Simulation summary

tetragonal Ba$_{2}$CuIO$_{6}$ in I4/mmm, tetragonal by DFT (r2SCAN) → states at the Fermi level 0.13 per eV per atom
Rb3Ag2HgF9 in P-3m1 by DFT (r2SCAN) → states at the Fermi level 0.093 per eV per atom
YIr6Si4 in P-6m2 by DFT (r2SCAN) → states at the Fermi level 0.27 per eV per atom
rhombohedral Ba$_{2}$Pd$_{2}$Cu$_{15}$ in R-3m, rhombohedral by DFT (r2SCAN) → states at the Fermi level 0.30 per eV per atom
HfZr2N3 in Immm by DFT (r2SCAN) → states at the Fermi level 0.31 per eV per atom
La2HfPt3Ge4 in P-4m2 by DFT (r2SCAN) → states at the Fermi level 0.38 per eV per atom
orthorhombic Mo$_{3}$Cr$_{5}$ in Cmmm, orthorhombic by DFT (r2SCAN) → states at the Fermi level 0.20 per eV per atom
PtTe in R-3m by r2SCAN+rVV10 → states at the Fermi level 0.48 per eV per atom